First-principles data

At the r2SCAN meta-GGA level, ScCo2B2C in I4/mmm shows a ΔEf of -0.42 eV/atom. At the r2SCAN meta-GGA level, orthorhombic BaRh₂Ga₃ in Cmcm shows a density of states at the Fermi level of 0.39 per eV per atom.